Computed values

DFT (LDA) predicts that WMo3Si8 in C2/m (remark: doubtful: it includes the strain energy of another functional's geometry) has an E_form of -0.56 eV per atom.

DFT-PBE gives HfSi2N4 in Pm an E_form of -1.00 eV per atom.

DFT-PBEsol predicts that CS2 in Ima2 has an E_form of 0.55 eV per atom.

DFT-PBE predicts that ScGaO3 in R32 has an E_form of -2.63 eV per atom.

DFT-PBEsol predicts that ScAg4 in I4/m has an E_form of -0.23 eV per atom.

DFT-r2SCAN predicts that TaNbVN3 in Pm has an E_form of -1.32 eV per atom.

DFT-PBE gives Ba2ScTaO6 in P4/mmm (remark: doubtful: it includes the strain energy of another functional's geometry) an E_form of -3.11 eV per atom.

SevenNet-0 (machine-learned potential) predicts that Mg2ZrGeO6 in R3 has an E_form of -2.59 eV per atom.

PET-MAD-S 1.6 (machine-learned potential) gives Sn4Ge3C in P-43m an E_form of 0.33 eV per atom.

revPBE gives BiNbSe4 in Cmmm (remark: doubtful: it includes the strain energy of another functional's geometry) an E_form of -0.30 eV per atom.

rVV10 gives ZrPtP2Br2 in Pm an E_form of -0.63 eV per atom.

PBE+D3(BJ) predicts that Ga4N3P in P-6m2 has an E_form of 0.33 eV per atom.

DFT-PBEsol predicts that Zn2Sc3AlO8 in R-3m has an E_form of -2.89 eV per atom.

DFT (LDA) gives gamma-Ge3N4 in Fd-3m an E_form of -0.31 eV per atom. In the lab, Ge3N4 (phase not stated) shows a formation enthalpy of -65.3 kJ/mol, or -0.0967 eV/atom (298 K).

RPBE gives CoRu2O4 in Fd-3m (remark: doubtful: it includes the strain energy of another functional's geometry) an E_form of -0.43 eV per atom.

SevenNet-l3i5 (machine-learned potential) gives TiGeO4 in P-421m an E_form of -2.28 eV per atom.

PW91 predicts that MoNbN2 in P4/mmm (remark: doubtful: it includes the strain energy of another functional's geometry) has an E_form of -0.55 eV per atom.

SevenNet-0 (machine-learned potential) gives Hf2GeSiO8 in I-4m2 an E_form of -2.92 eV per atom.

DFT-PBEsol gives TiWCSi in R3m an E_form of -0.42 eV per atom.

DFT-r2SCAN predicts that Co4N in Pm-3m (spins ferromagnetic) (remark: doubtful: it includes the strain energy of another functional's geometry) has an E_form of 0.05 eV per atom.

AM05 gives Zn4S3Te in P3m1 (remark: doubtful: it includes the strain energy of another functional's geometry) an E_form of -0.62 eV per atom.

PET-OMat-S (machine-learned potential) predicts that TiW2MoS8 in P3m1 (remark: doubtful: it includes the strain energy of another functional's geometry) has an E_form of -0.89 eV per atom.

DFT (LDA) gives Hg6S3SeTe2 in P3m1 (remark: doubtful) an E_form of -0.20 eV per atom.

DFT-PBEsol predicts that TiO2 in P63/mmc (remark: doubtful) has an E_form of -3.05 eV per atom. In the lab, TiO2 (rutile, P42/mnm) shows a formation enthalpy of -3.15 eV/atom.

PBEsol+D3(BJ) predicts that MgTl2As2 in R-3m has an E_form of -0.06 eV per atom.

PET-MAD-S 1.6+D3(BJ) (machine-learned potential) predicts that ScIn2GaN4 in Cm has an E_form of -0.70 eV per atom.

DFT-r2SCAN gives a two-dimensional (2D) nanosheet of ReMoTe4 (remark: doubtful: it includes the strain energy of another functional's geometry) an E_form of -0.16 eV per atom.

MACE-MPA-0 (machine-learned potential) predicts that Sn2Si3C5 in Cm has an E_form of 0.18 eV per atom.

DFT (LDA) gives NbSSe in R3m an E_form of -1.06 eV per atom.

DFT-PBE gives TaWRh3Co3 in P-4m2 an E_form of -0.28 eV per atom.

MACE-MPA-0 (machine-learned potential) gives TiNb3Ir8 in P-4m2 an E_form of -0.29 eV per atom.

DFT-r2SCAN gives Ag2AlGaSe4 in Ama2 (remark: doubtful: it includes the strain energy of another functional's geometry) an E_form of -0.55 eV per atom.